Task: estimate the Boltzmann equation in r²SCAN+rVV10 result for ZrNCl (R-3m) (temperature: 300).
Answer: mean lattice thermal conductivity at 300 K by the Boltzmann equation in r2SCAN 14.00 W/(m K)

Task: estimate the r²SCAN result for TbZrSb (I4/mmm).
Answer: density 8.09 g/cm³, energy above competing phases -3 meV/atom and states at Fermi level 0.96 per eV per atom

Task: estimate the r²SCAN result for BaMg2Au2 (I4/mmm).
Answer: density 7.62 g/cm³, energy above competing phases -17 meV/atom, cohesive energy 3.11 eV/atom and states at Fermi level 0.42 per eV per atom

Q: What does G0W0@r²SCAN give for KScO2 (R-3m)?
A: The least direct gap by G0W0 from r2SCAN is 6.85 eV and the excess of the least direct gap over the band gap by G0W0 from r2SCAN is 0.55 eV.

Task: estimate the r²SCAN result for Tl4GeO4 (I-4).
Answer: net magnetic moment 0.0 μB/atom

Task: estimate the linear response in PBEsol result for Sc2Tc3Ru (R-3m).
Answer: electron-phonon coupling λ 0.89

Q: What does r²SCAN+D4 give for HgVO3 (P-1)?
A: The density is 6.95 g/cm³.

Task: estimate the r²SCAN+rVV10 result for ThCr2Si2-type BaCu2S2.
Answer: mean electron effective mass 0.31 m_e